DFT results

rutile-type MgH$_{2}$, start: HSE06 by G₀W₀@HSE06 -> smallest direct quasiparticle gap from G0W0 on top of HSE06, including SOC 7.46 eV, E$_{g}$^dir − E$_{g}$ (HSE06+G0W0, with SOC) 0.92 eV